Simulation summary

Q: What does HISS give for S-decorated O vacancy near the interface of amorphous SiO2 on amorphous InGaZnO4 (interface model 2) (0.5 Å from interface 1 on the amorphous InGaZnO4 side) (remark: one site in one model; shallow levels aren't counted; includes a wider rearrangement of the stack)?
A: The stable charge with the Fermi level at the VBM of amorphous InGaZnO4 is 3 e and the stable charge with the Fermi level at the CBM of amorphous InGaZnO4 is 0.00 e.

Task: estimate the hybrid DFT (HSE06) result for N-decorated O vacancy near the interface of amorphous Al2O3 on amorphous InGaZnO4 (0.7 Å from interface 2 on the amorphous InGaZnO4 side) (remark: one site in one model; shallow levels aren't counted; includes a wider rearrangement of the stack).
Answer: stable charge with the Fermi level at the VBM of amorphous InGaZnO4 3 e and stable charge with the Fermi level at the CBM of amorphous InGaZnO4 -1 e